Co2Fe4Mn [Fmm2]
functional: DFT (LDA)
density of states within about 0.2 eV of the Fermi energy: 1.130 states/eV per atom
spin polarization ratio near the Fermi energy: -11.69 %
largest atomic spin magnetic moment: 2.587 Bohr magnetons

Ti2TaVSi4 [Pmmm], +1.5% uniaxial strain along [010], other dimensions held
functional: LDA+SOC
density of states within about 0.2 eV of the Fermi energy: 0.546 states/eV per atom

RuLa2SbO6 [Fm-3m], constrained to the La2RuMnO6 lattice
functional: DFT-r2SCAN
density of states within about 0.2 eV of the Fermi energy: 0.266 states/eV per atom

Cu3Co7 [P3m1], constrained to the Co7Pd3 lattice
functional: DFT-PBE
density of states within about 0.2 eV of the Fermi energy: 0.858 states/eV per atom
spin polarization ratio near the Fermi energy: -61.48 %
largest atomic spin magnetic moment: 1.733 Bohr magnetons

Os2ReYSi2 [Cmmm], pressure: 1.5 GPa
functional: DFT (LDA)
density of states within about 0.2 eV of the Fermi energy: 0.716 states/eV per atom

InScTe2H2 [Pmm2], constrained to the ScGaTe2H2 lattice
functional: DFT (LDA)
remark: doubtful: the k-mesh, or the interpolation on it, may be too coarse
density of states within about 0.2 eV of the Fermi energy: 0.199 states/eV per atom

Nb2FeLiO6 [Pmm2], pressure: 8 GPa
functional: DFT-r2SCAN
density of states within about 0.2 eV of the Fermi energy: 0.200 states/eV per atom
spin polarization ratio near the Fermi energy: -71.22 %
largest atomic spin magnetic moment: 3.383 Bohr magnetons

NbTaS2F4 [P4/mmm]
functional: revPBE
density of states within about 0.2 eV of the Fermi energy: 0.443 states/eV per atom

Al2PtCo [P4/mmm], -1% equibiaxial strain in (001)
functional: optB86b-vdW
density of states within about 0.2 eV of the Fermi energy: 0.391 states/eV per atom
avg. Fermi velocity v_F: 5.757 10⁵ m/s
spin polarization ratio near the Fermi energy: 6.51 %
largest atomic spin magnetic moment: 0.771 Bohr magnetons

Ti2MoSe6 [C2/m], constrained to the MoSn2Se6 lattice
functional: DFT (LDA)
density of states within about 0.2 eV of the Fermi energy: 0.599 states/eV per atom
spin polarization ratio near the Fermi energy: 59.80 %
largest atomic spin magnetic moment: 1.581 Bohr magnetons

Zr5C2N3 [R-3m], pressure: 8 GPa
functional: DFT-PBEsol
density of states within about 0.2 eV of the Fermi energy: 0.242 states/eV per atom

CuSr2O2Br2 [I4/mmm], +2.4% biaxial strain parallel to (100), zero out-of-plane strain
functional: PBE+D4
density of states within about 0.2 eV of the Fermi energy: 0.143 states/eV per atom
energy relative to the unstrained structure: 7.079 meV per atom
⟨σ_∥⟩ (tension positive): 2.208 GPa

Ru2GeSi [Pmc2_1], constrained to the Ni2GeSi lattice
functional: DFT-PBEsol
density of states within about 0.2 eV of the Fermi energy: 0.714 states/eV per atom

Ni5In4Sn [Cm]
functional: DFT (LDA)
density of states within about 0.2 eV of the Fermi energy: 0.690 states/eV per atom

NbTiBa2O6 [P4/mmm], pressure: 10 GPa
functional: DFT-PBEsol
density of states within about 0.2 eV of the Fermi energy: 0.184 states/eV per atom

bcc Ta
functional: DFT-PBEsol
density of states within about 0.2 eV of the Fermi energy: 1.312 states/eV per atom
avg. Fermi velocity v_F: 6.101 10⁵ m/s

NbWS4 [P-6m2]
functional: r²SCAN+rVV10
density of states within about 0.2 eV of the Fermi energy: 0.419 states/eV per atom

TaMoS4 [Pm]
functional: optB88-vdW
density of states within about 0.2 eV of the Fermi energy: 0.441 states/eV per atom

GaCuS2 [R3m]
functional: DFT-PBE
density of states within about 0.2 eV of the Fermi energy: 0.147 states/eV per atom

GaIn2Se4, nanosheet, biaxial strain ε_∥ = +3%
functional: PBE+D3(BJ)
density of states within about 0.2 eV of the Fermi energy: 0.414 states/eV per atom

1T-PdTe2, pressure: 2 GPa
functional: DFT-r2SCAN
density of states within about 0.2 eV of the Fermi energy: 0.463 states/eV per atom
avg. Fermi velocity v_F: 6.878 10⁵ m/s
m.p.: 1047 K
expt.: PdTe2 (CdI2 type, P-3m1) at ambient pressure: melting point = 740 °C

NiSi2 [Fm-3m], -2% uniaxial strain along [110]
functional: DFT-r2SCAN
density of states within about 0.2 eV of the Fermi energy: 0.271 states/eV per atom
avg. Fermi velocity v_F: 6.596 10⁵ m/s

TaSi3C4 [P3m1]
functional: vdW-DF2
density of states within about 0.2 eV of the Fermi energy: 0.309 states/eV per atom

SnGe [Pmna]
functional: DFT-r2SCAN
density of states within about 0.2 eV of the Fermi energy: 0.069 states/eV per atom

L12 Cu3Au [Pm-3m]
functional: PBE+D3
density of states within about 0.2 eV of the Fermi energy: 0.282 states/eV per atom
avg. Fermi velocity v_F: 8.306 10⁵ m/s

ThSi [Pm-3m]
functional: WC
density of states within about 0.2 eV of the Fermi energy: 1.494 states/eV per atom
avg. Fermi velocity v_F: 3.626 10⁵ m/s

PtCoAl [P3m1]
functional: r²SCAN+rVV10
density of states within about 0.2 eV of the Fermi energy: 0.792 states/eV per atom
avg. Fermi velocity v_F: 3.184 10⁵ m/s
spin polarization ratio near the Fermi energy: -42.86 %
largest atomic spin magnetic moment: 1.577 Bohr magnetons

Ru2WNb2Ta [P4mm], +0.75% equibiaxial strain in (110)
functional: DFT-PBEsol
density of states within about 0.2 eV of the Fermi energy: 0.841 states/eV per atom
energy relative to the unstrained structure: 1.870 meV per atom
⟨σ_∥⟩ (tension positive): 2.681 GPa

PbNbSr2O6 [P4/mmm]
functional: PBE+U
density of states within about 0.2 eV of the Fermi energy: 0.088 states/eV per atom

Sn2Fe5MnGe2 [Cm], [100] axis strained uniaxially by +1%
functional: PBE+rVV10L
density of states within about 0.2 eV of the Fermi energy: 0.535 states/eV per atom
spin polarization ratio near the Fermi energy: -4.19 %
largest atomic spin magnetic moment: 2.189 Bohr magnetons

ReBaO3 [P6_3/mmc]
functional: rev-vdW-DF2
density of states within about 0.2 eV of the Fermi energy: 0.489 states/eV per atom

Bi2Pd4ZrCa [R-3m], +0.5% equibiaxial strain in (0001)
functional: DFT-PBE
density of states within about 0.2 eV of the Fermi energy: 0.261 states/eV per atom